neutral Si–O bond hydrolysis in SiF3–OSi(OH)3 (SiO2 cluster model) in water (no extra explicit H2O, [etchant] = 1 M, associative mechanism) was studied in PBE0-D3(BJ)/SMD//B3LYP-D4 (remark: this method missed its lab check), where its largest free energy barrier at 25 °C measured from the reactants or any preceding minimum equals 112.3 kJ/mol and its decadic logarithm of the Eyring–Polanyi rate per bond in s⁻¹ at 25 °C in neat water equals -6.9.